Calculated properties

## Co(iPr-amd)2/SiH3Cl thermal ALD of CoSi on Co/Si-terminated CoSi(100), doses: 10 Pa for 2 s then 100 Pa for 10 s, with 5 s purges, iPr-amd: N,N'-diisopropylacetamidinate
a mean-field microkinetic model on rev-vdW-DF2 (worse than guessing on published processes) results
remark: this model missed its lab check; growth from the precursor alone may be false; the precursor already loosens a ligand as it lands; the model has no sink for the precursor's carbon, so any that stays limits growth; some by-products' volatility is assumed; no growth of CoSi, with solid Si3N4 favoured; that may be false, as this functional puts deposition too far uphill; not yet steady
net Co GPC at 100 °C: 0.0058 atoms/nm²
net Si GPC at 100 °C: 0.00 atoms/nm²

## thermal ALD of cobalt films on Co(0001) from CoCl2, with Al(CH3)3 as the second reactant, doses: 10 Pa for 2 s then 100 Pa for 10 s, with 5 s purges
a mean-field microkinetic model on rev-vdW-DF2 (worse than guessing on published processes) results
remark: this model missed its lab check; growth may be false or begin too cold, as the functionals may put it too far downhill; saturation is unsure, as dense layers rebuild the surface; no growth of Co, with solid CoCl2 favoured; growth may be false, as a reactant would probably just condense
net Co GPC at 200 °C: 0.00 atoms/nm²

## Co(acac)3/purge/SiH4/purge/H2/purge thermal ALD cycle for CoSi2 on CoSi2(110) (Co/Si termination), doses: 10 Pa for 2 s then 100 Pa for 10 s then 100 Pa for 10 s, with 5 s purges, acac: acetylacetonate
a mean-field microkinetic model on optB88-vdW//rev-vdW-DF2 (worse than guessing on published processes) results
remark: this model missed its lab check; the model has no sink for the precursor's carbon, so any that stays limits growth; saturation is unsure, as dense layers rebuild the surface; no growth of CoSi2, with solid SiO2 favoured; that may be false, as this functional puts deposition too far uphill
net Co GPC at 400 °C: 0.00 atoms/nm²
net Si GPC at 400 °C: 0.00 atoms/nm²